Within DFT (LDA), tetragonal SrCaTe4 (P4/nbm) is found to have a reflectance at 589 nm of 43.39 %, a 589 nm refractive index of 4.251, an extinction coefficient κ (λ = 589 nm) of 1.570, a 193 nm refractive index of 1.409 and an extinction coefficient κ (λ = 193 nm) of 1.974.
Within MS-PBEl, trigonal Pb2Cd3SnTe6 (P3m1) is found to have a reflectance at 589 nm of 61.67 %, a 589 nm refractive index of 4.971, an extinction coefficient κ (λ = 589 nm) of 4.028, a 193 nm refractive index of 1.412 and an extinction coefficient κ (λ = 193 nm) of 1.815.
Within hybrid DFT (HSE06), tetragonal Fr2NiH4 (I4/mmm) is found to have a reflectance at 589 nm of 7.689 %, a 589 nm refractive index of 1.767, an extinction coefficient κ (λ = 589 nm) of 0.000, a 193 nm refractive index of 1.627 and an extinction coefficient κ (λ = 193 nm) of 0.379.
L12 TiPt3 (under uniaxial strain of -1% in the [110] direction) was studied in DFT (r2SCAN), where its reflectance at 589 nm equals 61.67 %, its 589 nm refractive index equals 5.434, its extinction coefficient κ (λ = 589 nm) equals 3.912, its 193 nm refractive index equals 1.254 and its extinction coefficient κ (λ = 193 nm) equals 1.909.